Computed values

crystal, symmetry, system, functional, result
3C-SiC, F-43m, +1% biaxial strain in the (110) plane, r²SCAN, lowest zone-centre optic mode frequency (negative when imaginary) 774.1 cm^-1
NbMoN, P4/nmm, +2% biaxial strain in the (001) plane, PBEsol, lowest zone-centre optic mode frequency (negative when imaginary) 136.1 cm^-1
BaSr3Au4Sb4, C2/m, -, PET-OMat-S (machine-learned potential), lowest zone-centre optic mode frequency (negative when imaginary) 32.36 cm^-1
AgGaSO₅, "C2/c, monoclinic", in the unit cell of AgInSO₅, PBEsol, lowest zone-centre optic mode frequency (negative when imaginary) -71.53 cm^-1
ordered Hg₀.₁₂₅Zn₀.₈₇₅S₀.₇₅Te₀.₂₅, "P3m1, trigonal", -, PBEsol, "lowest zone-centre optic mode frequency (negative when imaginary) 21.68 cm^-1; κl,avg (300 K) 3.870 W m-1 K-1; in-plane (⊥ c) lattice thermal conductivity at 300 K 4.757 W m-1 K-1; isotropic average of the lattice thermal conductivity tensor at 300 K in the absence of isotopic disorder 3.979 W m-1 K-1"
MgCd₂Se₃ (magnesium cadmium selenide), "Cmc2₁, orthorhombic", -, HSE06, lowest zone-centre optic mode frequency (negative when imaginary) 40.59 cm^-1
In2Ga3NAs4, R3m, +2% biaxial strain in the (0001) plane, PBEsol, lowest zone-centre optic mode frequency (negative when imaginary) 35.04 cm^-1
Li₅InF₈ (lithium indium fluoride), "I4̄m2, tetragonal", -, r²SCAN, lowest zone-centre optic mode frequency (negative when imaginary) 75.64 cm^-1
pyrite-type GeN₂, "Pa3̄, cubic", under biaxial strain of +0.5% in the (001) plane, r²SCAN, lowest zone-centre optic mode frequency (negative when imaginary) 223.8 cm^-1; average high-frequency dielectric constant 6.769; static refractive index n(0) averaged over directions 2.602
Hf-W compound HfW, "Fd3̄m, cubic", -, HSE06, lowest zone-centre optic mode frequency (negative when imaginary) 105.8 cm^-1
low-pressure magnesium boron nitride, -, "+1.5% (0001) biaxial strain, out-of-plane dimension fixed", r²SCAN, lowest zone-centre optic mode frequency (negative when imaginary) 54.93 cm^-1
CuAgZnGeS₄, "I4̄, tetragonal", -, r²SCAN, lowest zone-centre optic mode frequency (negative when imaginary) 57.84 cm^-1